Within vdW-DF2, the (11-20) surface of Sc2SiSe (R-3m) (7.6 Å film) (remark: doubtful: it includes the strain energy of another functional's geometry) is found to have a surface energy of 1.2 J/m².

Within optB86b-vdW, stannite Cu$_2$ZnSnS$_4$ is found to have a computed gap between filled and empty levels of 0.056 eV.

Mg$_3$CdS$_4$ (P$\bar{4}$3m) was studied in HSE06, where its computed widest gap near the Fermi level equals 3.804 eV and its computed gap between filled and empty levels equals 3.804 eV.

Mg2NiSO3 (Amm2) was studied in LDA, where its volume equals 11 Å³ per atom.